crystal  space group  system  method  remark  result
La6IrSn2  P-62m  (10-10) surface, 22.0 Å film  PBEsol  -  D(E) averaged from about 0.2 eV below to about 0.2 eV above EF 1.096 states/eV per atom
MnRh2Al3(101) surface  No. 123  11.2 Å film  HSE06  doubtful: it includes the strain energy of another functional's geometry  γ_surf 2.19 J m⁻²
TiGeO4  No. 88  -  PBEsol+DMFT  -  theoretical band-gap energy 4.01 eV
ScCu4Sn  No. 216  Zn substituting for Cu (Zn_{Cu}), 1 in 16  r2SCAN  -  substitution energy 0.34 eV
AuSnAs(11-20) surface  No. 156  3.9 Å film  HSE06  -  D(E) averaged from about 0.2 eV below to about 0.2 eV above EF 0.531 states/eV per atom
BaAg2GeSSe3  No. 1  neutral Se-on-S antisite (Se_{S}), 32-atom cell  HSE06  -  theoretical largest energy gap near the Fermi level 1.139 eV; theoretical ε(lowest unoccupied) − ε(highest occupied) 1.139 eV
Mg2Y3In(10-10) surface  No. 164  9.1 Å film  optB86b-vdW  -  D(E) averaged from about 0.2 eV below to about 0.2 eV above EF 1.236 states/eV per atom
RuCoCu2Al6(11-20) surface  No. 156  6.1 Å film  PBEsol  -  work function Φ 4.67 eV
Mg3La3Pd2In  No. 189  -  PBEsol  -  E_form -0.52 eV atom⁻¹
Si5C  P-4m2  neutral Si vacancy (site 3 of 6), 48-atom cell, C-rich  TM  doubtful: it includes the strain energy of another functional's geometry  defect formation energy 2.28 eV
Hf3PtS8  -  neutral S vacancy (site 4 of 4) in a sheet, 36-atom cell  r2SCAN+D3(BJ)  doubtful  EA 5.01 eV
MgIrP  Pnma  -  PET-OMat-S (machine-learned potential)  -  E_form -0.60 eV atom⁻¹
Rb2NbO3F  -  (100)-oriented film, about 10 Å thick, with Na for the outermost Rb  HSE06  -  ionisation energy 5.73 eV
Ga2Sn2Bi  No. 139  -  PBEsol  -  volume 24.5 Å³/atom
MgZr2  C2/m  (10-11) surface, 10.9 Å film  HSE06  doubtful: it includes the strain energy of another functional's geometry  γ_surf 1.53 J m⁻²
Ti5VGa6  Immm  (001) surface, 17.5 Å film  r2SCAN  -  D(E) averaged from about 0.2 eV below to about 0.2 eV above EF 0.649 states/eV per atom
Zr2AuC(001) surface  No. 63  7.0 Å film  PBEsol  -  D(E) averaged from about 0.2 eV below to about 0.2 eV above EF 0.890 states/eV per atom
Ta2NiSi2  C2/m  (100) surface, 8.3 Å film  PBEsol  -  work function Φ 4.48 eV
Sn3Ge6Si14P  P1  far pair  HSE06  -  theoretical largest energy gap near the Fermi level 0.619 eV; theoretical ε(lowest unoccupied) − ε(highest occupied) 0.000 eV
TaNbNi(010) surface  No. 70  8.4 Å film  HSE06  -  D(E) averaged from about 0.2 eV below to about 0.2 eV above EF 0.659 states/eV per atom
ZrCuGa  F-43m  (110) surface, 8.4 Å film  r2SCAN  -  D(E) averaged from about 0.2 eV below to about 0.2 eV above EF 0.571 states/eV per atom
InGa4P5(11-20) surface  No. 160  3.9 Å film  HSE06  -  γ_surf 0.60 J m⁻²
Co8AlB3  P422  -  r2SCAN  -  E_form -0.09 eV atom⁻¹
KNbO3  P4mm  -  LAK  -  theoretical largest energy gap near the Fermi level 2.129 eV; theoretical ε(lowest unoccupied) − ε(highest occupied) 2.129 eV